Simulation summary

hybrid DFT (HSE06) gives NbNiNO (P4/nmm) (remark: without LO-TO splitting) a highest Γ-point phonon frequency of 739 cm⁻¹.
MACE-MPA-0 (machine-learned potential) gives VRuCrPt (Pmmm) a V/N of 13.8 Å^3/atom.